Compound & Space group & Case & Functional & Remark & Result \\
\hline
MgO & Fm-3m & Zr on Mg's site & r²SCAN & the spin is unsure & number of unpaired electrons in the +2 charge state 0.0; number of unpaired electrons in the +1 charge state 1; number of unpaired electrons in the 0 charge state 2; Zr local moment for q = +1 (PAW sphere) 0.69 μ_B; Zr local moment for q = 0 (PAW sphere) 1.27 μ_B \\
ferroelectric LiNbO3 & - & titanium atom occupying a lithium lattice site (TiLi) & r²SCAN & the spin is unsure & number of unpaired electrons in the +3 charge state 0.0; number of unpaired electrons in the +2 charge state 1; number of unpaired electrons in the +1 charge state 0.0; Ti local moment for q = +2 (PAW sphere) 0.53 μ_B \\
B-Ta2O5 & - & silicon atom occupying a tantalum lattice site (SiTa) & r²SCAN & the spin is unsure & number of unpaired electrons in the +3 charge state 2; number of unpaired electrons in the -1 charge state 0.0; Si local moment for q = +3 (PAW sphere) 0.00 μ_B \\
wurtzite CdS & P63mc & Cr on Cd's site & r2SCAN+rVV10 & - & number of unpaired electrons in the +2 charge state 2; number of unpaired electrons in the +1 charge state 3; number of unpaired electrons in the 0 charge state 4; Cr local moment for q = +2 (PAW sphere) 2.10 μ_B; Cr local moment for q = +1 (PAW sphere) 2.72 μ_B; Cr local moment for q = 0 (PAW sphere) 3.29 μ_B \\